Computed values

Crystal & Space group & System & Method & Remark & Result \\
\hline
IGZO & P2/m, #10 & phosphorus-for-oxygen substitution, cation-ordered model, O sublattice site surrounded by 2 Ga + 2 Zn at 2.03 Å on average, spin moment 0 μB at charge +1 and 1 μB at charge 0, higher-energy local minimum at charge +1 & DFT (r2SCAN) & one charge is never the lowest (negative U); from an extrapolated curve; such values missed their lab check & relaxation energy (charge 0, from the geometry of charge +1) 2.30 eV \\
diamond cubic Si & Fd-3m & Cl on Si's site & hybrid DFT (HSE06) & unreliable, as a larger cell changes the relaxation energy greatly & relaxation energy (hole capture at charge 0) 0.23 eV; mean phonon energy (hole capture at charge 0) 28 meV \\
β-Si3N4 & P63/m & interstitial Ti, net spin 2 μB at charge 0 and 1 μB at charge -1, in a metastable form at charge -1 & DFT (r2SCAN) & one charge is never the lowest (negative U); such values missed their lab check & relaxation energy (charge 0, from the geometry of charge -1) 0.58 eV; Huang Rhys factor (charge 0, from the geometry of charge -1) 9.2; effective phonon energy (charge 0, along the 0/-1 configuration coordinate) 50 meV; relaxation energy (charge -1, from the geometry of charge 0) 0.51 eV; Huang Rhys factor (charge -1, from the geometry of charge 0) 8.4; effective phonon energy (charge -1, along the 0/-1 configuration coordinate) 45 meV \\
monoclinic hafnium oxide & - & sulfur-for-oxygen substitution, 3-fold Hf-coordinated O site, mean distance 2.08 Å, total magnetic moment 1 μB for q = +5 and 0 μB for q = +4 & HISS & it has rearranged away from the named sites; one charge is never the lowest (negative U); the same atoms are lower as another defect; an unsure charge correction; such values missed their lab check & relaxation energy (charge +5, from the geometry of charge +4) 1.32 eV; Huang Rhys factor (charge +5, from the geometry of charge +4) 30; effective phonon energy (charge +5, along the +5/+4 configuration coordinate) 38 meV; relaxation energy (charge +4, from the geometry of charge +5) 1.57 eV; Huang Rhys factor (charge +4, from the geometry of charge +5) 54; effective phonon energy (charge +4, along the +5/+4 configuration coordinate) 25 meV \\
alpha-quartz silica & - & lithium interstitial, total magnetization (μB): 0 for q = +1, 1 for q = 0 & hybrid DFT (HSE06) & one charge is never the lowest (negative U); from an extrapolated curve; such values missed their lab check & relaxation energy (charge 0, from the geometry of charge +1) 2.42 eV; Huang Rhys factor (charge 0, from the geometry of charge +1) 60 \\
wurtzite gallium nitride & - & defect pair of the hydrogen interstitial and a vacancy on the gallium sublattice, total magnetization (μB): 1 for q = +1, 2 for q = 0 & DFT (r2SCAN) & the spin is unsure; may be a broken-symmetry spin state; such values missed their lab check & relaxation energy (charge +1, from the geometry of charge 0) 0.32 eV; Huang Rhys factor (charge +1, from the geometry of charge 0) 7.4; effective phonon energy (charge +1, along the +1/0 configuration coordinate) 30 meV; relaxation energy (charge 0, from the geometry of charge +1) 0.33 eV; Huang Rhys factor (charge 0, from the geometry of charge +1) 7.9; effective phonon energy (charge 0, along the +1/0 configuration coordinate) 30 meV \\
monoclinic ZrO2 & P21/c & Rh on Zr's site, net spin 1 μB at charge -4 and 0 μB at charge -5, in a metastable form at charge -5 & DFT (r2SCAN) & one charge is never the lowest (negative U); it has rearranged away from the named sites; one charge would lose its carrier to a band; such values missed their lab check & relaxation energy (charge -4, from the geometry of charge -5) 1.44 eV \\
4H-silicon carbide & P6$_3$mc, #186 & copper-for-silicon substitution, at the h site of Si, total magnetic moment 3 μ_B for q = 0 and 2 μ_B for q = -1 & hybrid DFT (HSE06) & such values missed their lab check & relaxation energy (charge 0, from the geometry of charge -1) 0.27 eV; Huang Rhys factor (charge 0, from the geometry of charge -1) 4.5; effective phonon energy (charge 0, along the 0/-1 configuration coordinate) 48 meV; relaxation energy (charge -1, from the geometry of charge 0) 0.27 eV; Huang Rhys factor (charge -1, from the geometry of charge 0) 4.4; effective phonon energy (charge -1, along the 0/-1 configuration coordinate) 50 meV \\